According to transition-state theory on HSE06-D3(BJ)//r2SCAN+rVV10, methoxo(methyl)bis(methylcyclopentadienyl)hafnium adsorbed on amorphous Si3N4 with 4.3 NH2 and 4.3 NH per nm² (1.16 nm² cell) (remark: not checked against measurements; one patch of a glass that a learned potential made; the slab has a lower form) has an E_a(molecular desorption, 250 °C) in the Arrhenius rate law of 1.09 eV, a log10 of the molecular desorption rate constant in s⁻¹ at 150 °C of 6.7, a log10 of the molecular desorption rate constant in s⁻¹ at 250 °C of 9.2, a log10 of the molecular desorption rate constant in s⁻¹ at 350 °C of 10.9 and a log10 of the molecular desorption rate constant in s⁻¹ at 450 °C of 12.0.